Computed values

* SnGe2Se3 (space group P-3m1), +3% (0001) biaxial strain, out-of-plane dimension fixed: AM05 strain energy per atom 16.58 meV per atom, mean in-plane stress σ∥ (positive = tensile) 3.636 GPa
* antimony(III) selenide (Sb2Se3), free-standing 2D crystal, +1% in-plane biaxial strain: PET-MAD-S 1.6 (machine-learned potential) strain energy per atom 0.766 meV per atom, mean in-plane 2D stress (positive = tensile) 0.304 N/m
* MnP-type NiSi (space group Pnma), -0.5% biaxial strain in the (001) plane: SevenNet-l3i5 (machine-learned potential) strain energy per atom 0.409 meV per atom, mean in-plane stress σ∥ (positive = tensile) -1.076 GPa
* HgCdSe2 (space group R3m), -3% (0001) biaxial strain, out-of-plane dimension fixed: PET-OMAD-S (machine-learned potential) strain energy per atom 19.58 meV per atom, mean in-plane stress σ∥ (positive = tensile) -3.913 GPa
* B5AlN6 (space group R3), uniaxial ε_[0001] = +2%, ε⊥ = 0: GFN1-xTB (tight binding) strain energy per atom 5.461 meV per atom, applied uniaxial stress (σ > 0 for tension) 12.60 GPa
* MgS (space group P3m1), -1% biaxial strain in the (0001) plane: PBEsol+D3(BJ) strain energy per atom 1.305 meV per atom, mean in-plane stress σ∥ (positive = tensile) -0.950 GPa
* SnSiO4 (space group C2), +1.2% (010) biaxial strain: GGA-PBE strain energy per atom 0.754 meV per atom, mean in-plane stress σ∥ (positive = tensile) 0.799 GPa
* MoWTe4, free-standing 2D crystal, +2.4% in-plane biaxial strain: Stillinger-Weber (force field) strain energy per atom 13.42 meV per atom, mean in-plane 2D stress (positive = tensile) 2.298 N/m
* C, sheet, -3% biaxial strain in its plane: rSCAN strain energy per atom 72.50 meV per atom, mean in-plane 2D stress (positive = tensile) -15.23 N/m
* Zn4CdS4Se (space group R3m), +1.5% (0001) biaxial strain, out-of-plane dimension fixed: PET-MAD-S 1.6 (machine-learned potential) strain energy per atom 4.663 meV per atom, mean in-plane stress σ∥ (positive = tensile) 2.235 GPa
* Al3InP2As2 (space group Pm), +2.4% (001) biaxial strain, out-of-plane dimension fixed: GFN1-xTB (tight binding) strain energy per atom 11.54 meV per atom, mean in-plane stress σ∥ (positive = tensile) 3.220 GPa
* beta-quartz silicon(IV) oxide, +1.6% (10-10) biaxial strain, out-of-plane dimension fixed: non-SCC DFTB (tight binding) strain energy per atom 6.951 meV per atom, mean in-plane stress σ∥ (positive = tensile) 5.202 GPa
* fluorite-type CoSi2 (space group Fm-3m), +0.5% biaxial strain in the (001) plane: GFN1-xTB (tight binding) strain energy per atom 0.295 meV per atom, mean in-plane stress σ∥ (positive = tensile) 0.730 GPa
* anhydrous zinc sulfate (ZnSO4) (space group Pnma), -1% (100) biaxial strain: PET-MAD-S 1.6 (machine-learned potential) strain energy per atom 0.806 meV per atom, mean in-plane stress σ∥ (positive = tensile) -1.117 GPa
* GeBi2Sb2Te7 (space group P3m1), +3% (0001) biaxial strain: DFT-LDA strain energy per atom 12.13 meV per atom, mean in-plane stress σ∥ (positive = tensile) 2.127 GPa
* InGaNSb (space group P3m1), +1% biaxial strain in the (0001) plane, other dimensions held: PET-OMat-S (machine-learned potential) strain energy per atom 2.049 meV per atom, mean in-plane stress σ∥ (positive = tensile) 1.392 GPa
* cubic BaSnO3 (space group Pm-3m), +2.4% biaxial strain in the (110) plane: rigid-ion Morse (force field) strain energy per atom 14.87 meV per atom, mean in-plane stress σ∥ (positive = tensile) 6.814 GPa
* WSnO5 (space group Pm), uniaxially strained by +1.2% along [001]: PET-OMat-S (machine-learned potential) strain energy per atom 0.582 meV per atom, applied uniaxial stress (σ > 0 for tension) 0.992 GPa
* AlGaAsSb (space group P3m1), uniaxially strained by +1.6% along [0001]: PBE+D3(BJ) strain energy per atom 2.415 meV per atom, applied uniaxial stress (σ > 0 for tension) 1.880 GPa
* ZrTi2 (space group P6/mmm), +1% biaxial strain in the (0001) plane: EAM (force field) strain energy per atom 2.767 meV per atom, mean in-plane stress σ∥ (positive = tensile) 2.224 GPa
* Bi2LaLi3 (space group P-3m1), +1% (0001) biaxial strain: PBE+D3(BJ) strain energy per atom 1.401 meV per atom, mean in-plane stress σ∥ (positive = tensile) 0.939 GPa
* TaS2, sheet, +4% biaxial strain in its plane: GGA-PBE (remark: doubtful) strain energy per atom 32.84 meV per atom
* NiO (space group Fm-3m), -2.4% biaxial strain in the (001) plane: MACE-MPA-0 (machine-learned potential) strain energy per atom 14.16 meV per atom, mean in-plane stress σ∥ (positive = tensile) -10.27 GPa
* magnesium tin nitride (MgSnN2) (space group R3m), +2% (11-20) biaxial strain: PET-MAD-S 1.6 (machine-learned potential) strain energy per atom 8.600 meV per atom, mean in-plane stress σ∥ (positive = tensile) 4.897 GPa